Computed values

Within r2SCAN+U+rVV10, Rb<sub>2</sub>MnBr<sub>3</sub>Cl (space group Ama2, orthorhombic) is found to have a hole mass (along c) of 6.2 m_e, a hole mass (along a) of 8.0 m_e and a hole mass (along b) of 8.1 m_e.
Within r²SCAN, Mg<sub>2</sub>Pd<sub>9</sub>Te (space group P4/mmm, tetragonal) is found to have a resistivity times mean free path along worst axis of 14.5 ×10⁻¹⁶ Ω m².
Fr<sub>3</sub>Os<sub>2</sub>O<sub>8</sub> (space group R-3m, rhombohedral) was studied in r²SCAN, where its resistivity times mean free path along worst axis equals 142 ×10⁻¹⁶ Ω m² and its spin polarisation of current equals 100 %.
ZrIrPdGa (space group F-43m) was studied in r²SCAN, where its mean Bader basin volume (Zr) equals 12.2 Å³, its mean Bader basin volume (Ir) equals 22.0 Å³, its mean Bader basin volume (Pd) equals 17.5 Å³ and its mean Bader basin volume (Ga) equals 13.1 Å³.
Within r²SCAN, Mg<sub>5</sub>Sn<sub>2</sub> (space group Cmcm, orthorhombic) is found to have an electrons per atom (filled shells, Sn 5s) of 1.8, a band centre from the Fermi level (filled shells, Sn 5s) of -7.43 eV, an electrons per atom (filled shells, Sn 5p) of 4.2 and a band centre from the Fermi level (filled shells, Sn 5p) of -2.34 eV.
Within r²SCAN, TiMnSb (space group Pnma, orthorhombic) is found to have a nearest neighbours (Mn–Sb) of 2.66 Å and a nearest neighbours (Ti–Sb) of 2.86 Å.
Within r²SCAN, LaPt<sub>3</sub>Ge<sub>2</sub> (space group P6<sub>3</sub>/mmc, hexagonal) is found to have an absorption of a small sphere in water (400 to 700 nm) of 20 μm²/μm³ and an absorption of a small sphere in water (700 to 1350 nm) of 5.6 μm²/μm³.
Within r2SCAN+U, CuRhO<sub>3</sub> (space group Cmmm, orthorhombic) is found to have a permittivity at 633 nm (ε1) of 4.3 and a permittivity at 633 nm (ε2) of 6.6.